Calculated properties

Task: estimate the PBEsol result for MnRhCl6 [C2] (spins up-up-down).
Answer: maximum local spin moment 3.610 Bohr magnetons and energy difference ΔE with respect to the FM-initialised solution 0.407 meV per Mn atom

Task: estimate the HSE06 result for CsRb₂MnO₄ [I-4, No. 82].
Answer: maximum local spin moment 1.797 Bohr magnetons